Computed values

Task: estimate the DFT (r2SCAN) result for Ti3CuRh2 (space group P4/mmm).
Answer: density 7.848 g/cm³, mean distance to the nearest neighbour 2.657 Å, lattice constant a 3.063 Å, lattice constant c 9.311 Å and mean distance from the Cu site to its 12 nearest neighbours 2.785 Å

Task: estimate the DFT (r2SCAN) result for InCa2NaCl6 (space group R3, No. 146).
Answer: density 2.522 g/cm³, mean distance to the nearest neighbour 2.771 Å, lattice constant a 7.255 Å, lattice constant c 18.66 Å and mean distance from the Na site to its 6 nearest neighbours 2.887 Å

Q: What does DFT (r2SCAN) give for LuLiSi2O6 (space group R-3, No. 148)?
A: The density is 5.375 g/cm³, the mean distance to the nearest neighbour is 1.811 Å, the lattice constant a is 4.741 Å, the lattice constant c is 15.91 Å and the mean distance from Si to its 3 nearest neighbours is 1.733 Å.

Q: What does hybrid DFT (HSE06) give for Hg2PbZnSeTe3 (space group Pmm2, No. 25)?
A: The density is 6.833 g/cm³, the mean distance to the nearest neighbour is 2.733 Å, the lattice constant a is 4.502 Å, the lattice constant b is 10.03 Å, the lattice constant c is 6.114 Å and the mean distance from the Pb site to its 4 nearest neighbours is 3.126 Å.

Task: estimate the DFT (r2SCAN) result for ZnAu2SiTe4 (space group I-4, No. 82).
Answer: density 7.092 g/cm³, mean distance to the nearest neighbour 2.615 Å, lattice constant a 6.215 Å, lattice constant c 12.10 Å and mean distance from the Au site to its 4 nearest neighbours 2.734 Å

Q: What does DFT (PBEsol) give for Si3Sn (space group C2/m, No. 12)?
A: The density is 3.633 g/cm³, the mean distance to the nearest neighbour is 2.411 Å, the lattice constant a is 14.91 Å, the lattice constant b is 4.021 Å, the lattice constant c is 6.942 Å and the β of the conventional cell is 117.0 °.

Task: estimate the DFT (r2SCAN) result for Cs2TeO4 (cesium tellurate) (space group I4/mmm, No. 139).
Answer: density 5.947 g/cm³, mean distance to the nearest neighbour 2.209 Å, lattice constant a 4.052 Å, lattice constant c 15.56 Å and mean distance from the Cs site to its 9 nearest neighbours 3.109 Å

Q: What does DFT (r2SCAN) give for IrNb4 (space group I4/m, No. 87)?
A: The density is 10.93 g/cm³, the mean distance to the nearest neighbour is 2.790 Å, the lattice constant a is 7.183 Å, the lattice constant c is 3.321 Å and the mean distance from the Ir site to its 8 nearest neighbours is 2.808 Å.

Task: estimate the hybrid DFT (HSE06) result for OsK2O2Br3Cl (space group Fmm2, No. 42).
Answer: density 3.811 g/cm³, mean distance to the nearest neighbour 2.455 Å, lattice constant a 9.057 Å, lattice constant b 10.41 Å, lattice constant c 10.64 Å and mean distance from Cl to its nearest neighbour 2.393 Å

Task: estimate the DFT (r2SCAN) result for Hf2CO (space group P4/nmm).
Answer: density 13.19 g/cm³, mean distance to the nearest neighbour 2.243 Å, lattice constant a 3.241 Å, lattice constant c 9.227 Å and mean distance from the O site to its 6 nearest neighbours 2.313 Å

Q: What does DFT (r2SCAN) give for NaGaSiO4 (space group I-4)?
A: The density is 3.256 g/cm³, the mean distance to the nearest neighbour is 1.766 Å, the lattice constant a is 4.958 Å, the lattice constant c is 7.668 Å and the mean distance from the Si site to its 4 nearest neighbours is 1.633 Å.

Task: estimate the r2SCAN+D3(BJ) result for SiGe3S4Se4 (space group Imm2).
Answer: density 3.724 g/cm³, mean distance to the nearest neighbour 2.238 Å, lattice constant a 7.176 Å, lattice constant b 8.356 Å, lattice constant c 10.27 Å and mean distance from Si to its 4 nearest neighbours 2.216 Å